DFT results

τ-MnAl [P4/mmm] | DFT-r2SCAN | softest optical mode frequency at q = 0 (negative if unstable) 282.8 1/cm
Co₂HfSi₂ [I4/mmm] | DFT-HSE06 | softest optical mode frequency at q = 0 (negative if unstable) 141.7 1/cm
Ca₂SbF [Pmmn] | PET-MAD-S 1.6 (machine-learned potential) | softest optical mode frequency at q = 0 (negative if unstable) 53.95 1/cm | mean κ_lat (T = 300 K) 2.267 W m-1 K-1 | direction-averaged lattice contribution to the thermal conductivity at 300 K with every element isotopically pure 2.277 W m-1 K-1
MgCd₃S₄ [R3m] | DFT-PBEsol | softest optical mode frequency at q = 0 (negative if unstable) 33.84 1/cm
In₃Ga₂Al₂P₇ [R3m] | PET-OMat-S+D3(BJ) (machine-learned potential) | softest optical mode frequency at q = 0 (negative if unstable) 34.26 1/cm | mean κ_lat (T = 300 K) 25.98 W m-1 K-1 | κL perpendicular to c at 300 K 30.27 W m-1 K-1 | lattice thermal conductivity κL along c at 300 K 17.42 W m-1 K-1 | direction-averaged lattice contribution to the thermal conductivity at 300 K with every element isotopically pure 26.37 W m-1 K-1
NiSi2 [Fm-3m], +3.6% biaxial strain in the (111) plane | DFT (LDA) | softest optical mode frequency at q = 0 (negative if unstable) 262.6 1/cm
Heusler ZrNi2In [Fm-3m] | DFT (LDA) | softest optical mode frequency at q = 0 (negative if unstable) 108.6 1/cm
Ag₅Pd [R32] | DFT-r2SCAN | softest optical mode frequency at q = 0 (negative if unstable) 70.51 1/cm
Na₃Ag₂AuF₆ [C2/m] | r2SCAN+D3(BJ)-ATM | softest optical mode frequency at q = 0 (negative if unstable) 48.65 1/cm | mean clamped-ion dielectric constant 3.272 | long-wavelength refractive index n∞ averaged over polarisation directions 1.809
corundum vanadium sesquioxide [R3̄c], (101̄0) biaxial strain, ε = -3% | MACE-MPA-0 (machine-learned potential) | softest optical mode frequency at q = 0 (negative if unstable) 170.2 1/cm
Ag₂GeSeTe₂ [Cmc2₁] | DFT-r2SCAN | softest optical mode frequency at q = 0 (negative if unstable) 21.42 1/cm | mean κ_lat (T = 300 K) 0.569 W m-1 K-1 | direction-averaged lattice contribution to the thermal conductivity at 300 K with every element isotopically pure 0.572 W m-1 K-1
In4P3N [Cm] | GFN1-xTB (tight binding) | softest optical mode frequency at q = 0 (negative if unstable) 38.93 1/cm
ZrNbSi₂As₂ [P4mm] | DFT-PBEsol | softest optical mode frequency at q = 0 (negative if unstable) 110.1 1/cm | phonon resistivity ρph perpendicular to c at T = 300 K 15.44 μΩ-cm | ρph(300 K) along c 66.44 μΩ-cm | EPC constant λ 0.244 | electron mean free path (EMFP) at 300 K 11.83 nm
OsTlOCl4 [C2/m], +2% biaxial strain in the (100) plane | r2SCAN+rVV10 | softest optical mode frequency at q = 0 (negative if unstable) 38.94 1/cm
HfZrPt2Ga4 [Amm2], at 16 GPa | DFT-HSE06 | softest optical mode frequency at q = 0 (negative if unstable) 92.25 1/cm
IrNiCuAl3 [P4mm] | PET-OMat-S (machine-learned potential) | softest optical mode frequency at q = 0 (negative if unstable) 99.35 1/cm
Rb₃VSe₄ [I4̄3m] | DFT-PBEsol | softest optical mode frequency at q = 0 (negative if unstable) 39.93 1/cm | birefringence Δn (ne − no) 0.000
SbGaO₂S [P4mm] | DFT (LDA) | softest optical mode frequency at q = 0 (negative if unstable) 83.88 1/cm
GeSi₇C₂ [R3m], 6 GPa | DFT-r2SCAN | softest optical mode frequency at q = 0 (negative if unstable) 80.71 1/cm
InGaP₂O₈ [C2] | DFT-PBEsol | softest optical mode frequency at q = 0 (negative if unstable) 61.18 1/cm
NaAuS₂ [C2/m] | PET-OMAD-S (machine-learned potential) | softest optical mode frequency at q = 0 (negative if unstable) 93.93 1/cm | mean κ_lat (T = 300 K) 4.234 W m-1 K-1 | direction-averaged lattice contribution to the thermal conductivity at 300 K with every element isotopically pure 4.246 W m-1 K-1
KNa₂POS₃ [Cm], (001) biaxial strain, ε = +1.5% | DFT-PBEsol | softest optical mode frequency at q = 0 (negative if unstable) 75.16 1/cm | mean clamped-ion dielectric constant 3.473 | long-wavelength refractive index n∞ averaged over polarisation directions 1.863
CdHg₃Se₃Te [R3m] | PET-MAD-S 1.6 (machine-learned potential) | softest optical mode frequency at q = 0 (negative if unstable) 12.57 1/cm
Ga₅Al₂P₃Sb₄ [R3m], 6 GPa | DFT-r2SCAN | softest optical mode frequency at q = 0 (negative if unstable) 29.58 1/cm